- amorphous Si3N4 with 4.3 NH2 and 4.3 NH per nm², reaction N-H* + Ru(tmm)(CO)3 → N-Ru(CO)3(tmm·H)* (Ru(tmm)(CO)3 = tricarbonyl(trimethylenemethane)ruthenium) at a full inhibitor layer of HCOOH (bound by HCOOH + NH2* → CHO2* + NH3; 4.3 per nm²), 1.16 nm² cell, gas at 10 Pa: transition-state theory on r2SCAN+rVV10 (remark: not checked against measurements; from a constrained structure, not a true saddle; its edge-sharing tetrahedra may be unusually reactive; one patch of a glass that a learned potential made; the slab has a lower form; the true top may be higher; with estimated vibrations) Arrhenius parameter Ea for the rate constant from the adsorbed state at 250 °C 1.42 eV, log10 A (s⁻¹), reaction from the adsorbed state, 250 °C 13.2, decadic logarithm of the rate coefficient in s⁻¹ for reaction out of the adsorbed state at 250 °C -0.5, log10(k_rev/s⁻¹) at 250 °C 3.5, log10 of the site-normalized forward reaction rate in s⁻¹ at 250 °C, treating the reaction as irreversible -9.0
- non-crystalline ZrSiO4, reaction Si-O + H2O → Si-OH + H-O of one molecule with one Si-O bond, at one 1.64 Å bond picked as typical, with the attacked Si bonded to 4 O, and the leaving O to 1 Si and 2 Zr at angles of 113° and 132° to the bond: transition-state theory on r2SCAN+rVV10 (remark: not checked against measurements; a learned potential made the glass; other bonds change too; may be several orders of magnitude too high; the search is unsure in glasses with a metal; the highest of 3 saddles; the H passes by way of another atom; a higher saddle may lie on the way; no tunnelling or back reaction) log10 of the reaction rate per bond in s⁻¹ at 25 °C, in equilibrium with the gas at 1 bar -21.2
- amorphous InGaZnO_x (In/Ga/Zn molar ratio 1/1/2), O atom (bonded to 2 In, 1 Ga and 1 Zn; 3.09 Å from the defect) at an O vacancy holding two H (charge 0; as two H on metals; the missing O was bonded to 2 In and 2 Zn; nearest metals Zn at 2.1 Å, Zn at 2.2 Å, In at 2.2 Å, In at 2.5 Å and Zn at 3.5 Å): LAK on r2SCAN geometries (remark: such values missed their lab check; a learned potential made the glass) ¹⁷O quadrupolar coupling constant C_Q 3.36 MHz
- RuCp adsorbed on Ru(0001) precovered with 3.9 CN per nm², 1.02 nm² cell: r2SCAN+rVV10//rev-vdW-DF2 (remark: the same calculation in rev-vdW-DF2 missed its lab check on clean surfaces) reaction energy of formation from solid ruthenium, gaseous CH4 and gaseous H2 5.18 eV, adsorption energy penalty vs. the clean surface (positive = weaker binding) -0.27 eV
- aqueous conversion of [Ni(C3H5O3)(H2O)4]⁺ (octahedral, triplet, ligand bound by 1 alcohol OH and 1 carboxyl O, protonated at coordinated alcohol O) to [Ni(C3H5O3)(H2O)5]⁺ (octahedral, triplet, ligand bound by 1 carboxyl O, protonated at alcohol O), balanced by liquid water; ligand, in any protonation state: L-lactate: PBE0-D3(BJ)/SMD//B3LYP-D4 with no outer waters (remark: not checked against measurements) change in standard Gibbs free energy at 25 °C 8.2 kJ/mol
- MoSi2, crystal surface cut parallel to the (3 2 -1) plane, C11b structure, unreconstructed, vicinal to (110), lowest-energy edge termination in PBEsol at midway chemical potentials, whose least coordinated atom is Si with 5 neighbours, stoichiometric: r2SCAN+rVV10 on rescaled PBEsol geometries (remark: not checked against measurements) surface energy γ 2.68 J m⁻²
- Cu2O(100) with 5.6 bridging OH per nm² (a model of copper's native oxide), reaction O-H* + HfCp(OMe)3 → O-Hf(C5H5)(OMe)2* + MeOH (HfCp(OMe)3 = (cyclopentadienyl)trimethoxohafnium), 1.43 nm² cell: r2SCAN+rVV10 (remark: not checked against measurements) final-state energy with products adsorbed, relative to reactants at infinite separation -1.65 eV, overall reaction energy, separated reactants to separated products -0.99 eV, reaction energy for desorption of the gaseous product 0.65 eV
- InP in F-43m, under a constant hydrostatic pressure of 4 GPa, in tension along [100], other stresses relaxed, stress and strain counted from the hydrostatic state: r2SCAN meta-GGA (remark: past the first instability in r2SCAN) frequency of the softest non-translational phonon mode in a small supercell under 27.5% tensile strain (negative values denote imaginary modes) 1.53 THz, frequency of the softest non-translational phonon mode in a small supercell under 30% tensile strain (negative values denote imaginary modes) 1.47 THz
- (CH3)3CNH2 on Co(0001): optB88-vdW//rev-vdW-DF2 (remark: the same calculation in rev-vdW-DF2 missed its lab check) surface binding energy of the adsorbate, Eb (negative if bound) -1.21 eV, reaction energy to form it from the gases CH4, NH3 and H2 1.39 eV
- NiCuSb2 in P-3m1, r2SCAN structure: LAK + Boltzmann transport with a constant mean free path (remark: not checked against measurements) orbital contribution to the transverse MR ratio (3-axis avg., B·λ = 100 T·nm) 1.1 %, orbital contribution to the transverse MR ratio (3-axis avg., B·λ = 1000 T·nm) 32 %, longitudinal orbital MR ratio [ρ(B) − ρ(0)]/ρ(0) at Bℓ = 100 T nm, three-axis mean 0.70 %, longitudinal orbital MR ratio [ρ(B) − ρ(0)]/ρ(0) at Bℓ = 1000 T nm, three-axis mean 20 %
- pristine Cu(111) compared to a-SiO2 with a surface OH density of 4.1 per nm², initial uptake of (cyclopentadienyl)tris(dimethylamido)hafnium after the inhibitor pyrrole (100 Pa; a full layer wherever it stays), precursor at 10 Pa: transition-state theory on rev-vdW-DF2//r2SCAN+rVV10 (no better than guessing on published processes) (remark: this method missed its lab check on sticking probabilities; first steps on ideal surfaces, not a film's selectivity; one patch of a glass that a learned potential made; the slab has a lower form; this approach missed its lab check on selectivity; uptake on Cu(111) is rough; uptake on SiO2 is rough) log10 of the ratio of the uptake rate on Cu(111) to that on SiO2 at 150 °C -1.6, log10 of the ratio of the uptake rate on Cu(111) to that on SiO2 at 250 °C -2.5, log10 of the ratio of the uptake rate on Cu(111) to that on SiO2 at 350 °C -3.1
- amorphous InGaZnO_x (In/Ga/Zn molar ratio 4/2/3), O atom (neighbours Ga at 1.82 Å (which has 4 O), Zn at 1.95 Å (4 O), In at 2.23 Å (5 O)), defect-free, quenched sample 2: r2SCAN ΔSCF (remark: not checked against measurements; a learned potential made the glass) core-electron binding energy shift ΔCEBE of O 1s from the O mean in the defect-free film -0.02 eV
- gas-phase fragmentation of the rearranged NiHCl⁺ cation to NiH⁺ and atomic chlorine: ωB97M-V//ωB97X-D3(BJ) (remark: not checked against measurements) dissociation energy (T = 0 K) 3.83 eV
- AlN(0001), with NH2 on three in four of the top Al atoms and NH3 on the rest, reaction N-H* + MoF6 → N-MoF5* + HF, 1.00 nm² cell: HSE06-D3(BJ)//r2SCAN+rVV10 (remark: r2SCAN+rVV10 missed its lab check on barriers; a lower path may exist; a proton moves first, over the path's highest saddle; other bonds change too; the polar slab has an unscreened field) transition-state energy (relative to the separated reactants, after a proton's move) -1.22 eV
- neutral Al atom interacting with a neutral Ta atom in vacuum, lowest electronic state found, spin-unrestricted: scalar-relativistic r2SCAN number of unpaired electrons (nα − nβ) at r = 1.2 Å 2, number of unpaired electrons (nα − nβ) at r = 1.3 Å 2, number of unpaired electrons (nα − nβ) at r = 1.4 Å 2, number of unpaired electrons (nα − nβ) at r = 1.5 Å 2, number of unpaired electrons (nα − nβ) at r = 1.6 Å 2, number of unpaired electrons (nα − nβ) at r = 1.8 Å 2
- Ta in Im-3m, unsupported 1.87-nm-thick nanosheet with (110) faces, made, 8 atomic layers, 300 K, current along [1-1-1]: PBEsol on rescaled r2SCAN geometries (remark: not checked against measurements) ballistic conductance per unit width at E − EF = -0.2 eV 36.0 G₀/nm, ballistic conductance per unit width at E − EF = -0.1 eV 34.7 G₀/nm, ballistic conductance per unit width at E − EF = +0.1 eV 32.4 G₀/nm, ballistic conductance per unit width at E − EF = +0.2 eV 30.8 G₀/nm
- W(110) bearing 3.5 terrace Cl per nm², etch step *WCl + *Cl → WCl2(g) (the W is an adatom, and takes Cl from the terrace), 1.13 nm² cell: RPBE//r2SCAN+rVV10 (remark: not checked against measurements) reaction barrier 0.87 eV, energy barrier of the back reaction from the adsorbed products 0.82 eV
- CH3⁻ formation from CH3CHF by gas-phase DEA with loss of neutral CHF, parent molecule: 1-fluoroethyl radical: CCSD(T)//ωB97X-D3(BJ) (remark: not checked against measurements) thermochemical reaction threshold ΔE(0 K) 3.64 eV
- aqueous oxidation of the Si-H bond of Si(OSiH3)3-H (a cluster model of silicon's native oxide) by H2O2, 3 further explicit waters, etchant at 1 mol/L, multistep oxidation: ωB97M-V/SMD//B3LYP-D4 (remark: this method missed its lab check) relative Gibbs energy of the pre-reactive complex (25 °C, separated reactants as zero) 34.4 kJ/mol, Gibbs free energy of the intermediate (adduct) relative to the separated reactants at 25 °C 86.5 kJ/mol, ΔG(TS2) vs. separated reactants (O–H formation, Si–H and O–O scission, H transfer, 25 °C) 128.8 kJ/mol, Gibbs energy ΔG of the post-reactive complex relative to the reactants at infinite separation (25 °C) -424.0 kJ/mol
- gaseous RuCp(SiH3)(CO)2⁺, doublet, cation of: dicarbonyl(cyclopentadienyl)(silyl)ruthenium: ωB97X-D3(BJ) zero point energy (ZPE) 3.534 eV
- amorphous In-Ga-Zn oxide (In:Ga:Zn = 5:1:6), In atom (bonded to 5 O at 2.04 to 2.20 Å), defect-free, quenched sample 4: r2SCAN with semicore states (remark: such values missed their lab check, which had only other elements; a learned potential made the glass) ¹¹⁵In NQCC (C_Q) 162 MHz
- Si(001)-(2×1)-H surface with SB steps (unrebonded), reaction AsH3(g) + H* → AsH2* + H2(g) (exchange with a surface group; the two bonds swap partners) at a surface Si atom at a step's edge, 4.73 nm² cell: ωB97M-V//r2SCAN+rVV10 with a CCSD(T) cluster correction (remark: not checked against measurements) surface reaction barrier from the adsorbed reactant, E_act 2.39 eV, energy of the transition state above the separated reactants 2.12 eV, reverse barrier height with respect to the products in their adsorbed state 2.46 eV, overall reaction barrier, maximum energy rise from any state to a subsequent state, including product desorption 2.39 eV
- GaP in F-43m, Ni_i at the 30° P-core Shockley partial, Burgers vector 1/6⟨112⟩, line along ⟨110⟩, glide plane (111), core structure: glide set, with its core atoms paired along the line, one defect per 15.4 Å of line: HSE06 on r2SCAN geometries (remark: not checked against measurements; includes the potential of a charged line, which depends on the cell) Fermi level above the bulk VBM at which the defect at the core changes between charge states 0 and -1 0.76 eV
- ordered Hf0.5Zr0.5O2 in Pc, point defect N_O, polar orthorhombic phase, Hf and Zr in alternate (001) planes, charge +3, on the O site with 2 Zr at 2.04 to 2.16 Å and 1 Hf at 2.13 Å: r2SCAN meta-GGA (remark: such values missed their lab check) initial-state O 1s BE shift vs. pristine bulk (one atom, 1.9 Å from defect center) 2.77 eV, initial-state O 1s BE shift vs. pristine bulk (one atom, 2.0 Å from defect center) 2.77 eV, ΔEB(O 1s) relative to the perfect crystal (initial state, mean of 2 atoms 2.7 Å from the defect centre, 3rd highest value among 3 kinds of site there) 0.42 eV, O 1s BE shift vs. defect-free bulk in the initial-state approximation (single atom 2.7 Å from the defect centre, 2nd highest in value of 3 environments at this distance) 0.49 eV, initial-state O 1s BE shift vs. pristine bulk (one atom at 2.7 Å from the defect center, highest-valued of 3 distinct environments there) 0.82 eV, initial-state O 1s BE shift vs. pristine bulk (one atom, 3.0 Å from defect center) 0.50 eV